Within HISS, CdSnS₂ [R-3m] (on the lattice of PbSnS2) is found to have a calculated band gap of 1.2 eV.

Within HSE06, CdHfN₂ [R-3m] (-1.6% biaxial strain in the (0001) plane) is found to have a calculated band gap of 2.9 eV.

Pb₃SnO₆ [R-3] was studied in HSE06, where its calculated band gap equals 1.7 eV.

Pb₄Se₂STe [Cm] (+2% uniaxial strain along [001], other dimensions held) was studied in HISS+SOC (remark: doubtful: the k-points may have missed a band edge, or a crossing of bands), where its calculated band gap equals 0.9 eV.

Within PBEsol, In₂GaN₃ [I-4m2] is found to have a calculated band gap of 0.0 eV.

Within HISS, Ti₂PtAu [P4/mmm] (on the lattice of Ti2PtPd) is found to have a calculated band gap of 0.0 eV.

Within TASK, ZrO2 [R-3m] is found to have a calculated band gap of 5.0 eV. When ZrO2 (phase not stated) is measured, the band gap is 5.8 eV (indirect).

BaSnWO₆ [P312] was studied in PBEsol, where its calculated band gap equals 2.4 eV.

Within LDA, Si₃C₂ [Cm] (+0.8% biaxial strain in the (001) plane) is found to have a calculated band gap of 0.0 eV.

CoPdSi₂ [Pmc2₁] was studied in PBEsol, where its calculated band gap equals 0.0 eV.

Within LDA, Ge₃Ga₃Sb₃SeS₂ [P31m] (+1% uniaxial strain along [11-20]) is found to have a calculated band gap of 0.5 eV.

Within HSE06, Sc₄N₂O₃ [C2/m] is found to have a calculated band gap of 3.1 eV.

Rb₂PdS₂ [Immm] (on the lattice of K2PdS2) was studied in WC, where its calculated band gap equals 1.0 eV.

Within LDA, TaNiGe [P-6m2] is found to have a calculated band gap of 0.0 eV.

MgZn₄Se₂Te₃ [I-4m2] (-1.2% uniaxial strain along [001]) was studied in HISS+SOC, where its calculated band gap equals 2.2 eV.

Within rVV10, MoVTe₄ [P-6m2] is found to have a calculated band gap of 0.0 eV.

Within HSE06+D3, InCl₂Br [C2/m] (+3% shear strain between [010] and [001]) is found to have a calculated band gap of 4.3 eV.

Within HSE06, Ba₂ZrPtO₆ [Fm-3m] is found to have a calculated band gap of 3.3 eV.

Within BLYP, Ca₂NiAuN [P4/mmm] is found to have a calculated band gap of 0.0 eV.

Within HSE06+D3(BJ), VPtSSe3 [Pm] is found to have a calculated band gap of 0.0 eV.

Within PBEsol+SOC, ZnCdAt₄ [I-4] (1 + 1 superlattice) is found to have a calculated band gap of 0.8 eV.

ScPd2Si2 [I4/mmm] was studied in HISS, where its calculated band gap equals 0.0 eV.

Within HISS+SOC, ZrWAg [P4/nmm] is found to have a calculated band gap of 0.0 eV.

Within HSE06, W₄Se₅STe₂ [Cm] is found to have a calculated band gap of 1.1 eV.

Within HSE12, RhNiCu₂ [Fm-3m] (on the lattice of RhNiZn2) is found to have a calculated band gap of 0.0 eV.

Cd3Al3Sb3S2O [Cm] was studied in PBEsol, where its calculated band gap equals 0.0 eV.

Within r2SCAN, TiGe [Cmcm] (on the lattice of ZrGe) is found to have a calculated band gap of 0.0 eV.

TaV2S5Se [P3m1] was studied in rVV10, where its calculated band gap equals 0.0 eV.

Within HSE06, Sb₂Se₂Te [R-3m] is found to have a calculated band gap of 0.7 eV.

Mg₂ScTaO₆ [R3] (+1.5% biaxial strain in the (0001) plane) was studied in HSEsol, where its calculated band gap equals 6.0 eV.

1T-stannic selenide [P-3m1] (+1.12% shear strain between [11-20] and [0001]) was studied in HSE06+D3 (remark: doubtful: the k-points may have missed a band edge, or a crossing of bands), where its calculated band gap equals 1.5 eV. Experiment gives unstrained SnSe2 (CdI2 type (C6), P-3m1) a band gap of 1.0 eV (indirect).

BN [Fmm2] (-2% biaxial strain in the (010) plane) was studied in DD-PBE0, where its calculated band gap equals 5.4 eV. Experimentally, unstrained BN (phase not stated) has a band gap of 6.4 eV (300 K, indirect).